- gas-phase reaction AlMe2(OiPr) + NH3 → AlMe(NH2)(OiPr) + CH4: PBE0-D3(BJ) size of the imaginary frequency along the reaction coordinate at the transition state 1415 cm^-1, transition-state N-H bond length (bond being broken) 1.334 Å, transition-state Al-C bond length (bond being broken) 2.174 Å, C-H distance of the forming bond at the TS 1.428 Å, Al-N distance of the forming bond at the TS 1.899 Å
- gas-phase reaction Si(nPr)Cl3 + H2O → SiCl3(OH) + C3H8: PBE0-D3(BJ) size of the imaginary frequency along the reaction coordinate at the transition state 1326 cm^-1, transition-state O-H bond length (bond being broken) 1.148 Å, transition-state Si-C bond length (bond being broken) 2.137 Å, C-H distance of the forming bond at the TS 1.446 Å, Si-O distance of the forming bond at the TS 1.786 Å
- gas-phase reaction BH2OH → BHO + H2: PBE0-D3(BJ) size of the transition state's single imaginary frequency 1711 cm^-1, breaking O-H bond distance at the TS 1.365 Å, breaking B-H bond distance at the TS 1.425 Å, transition-state H–H distance for the bond being formed 0.996 Å
- gas-phase reaction Ti(NEtMe)4 → Ti(NHMe)(NEtMe)3 + C2H4: PBE0-D3(BJ) size of the imaginary frequency along the reaction coordinate at the transition state 1033 cm^-1, transition-state C-H bond length (bond being broken) 1.703 Å, transition-state N-C bond length (bond being broken) 1.529 Å, N-H distance of the forming bond at the TS 1.158 Å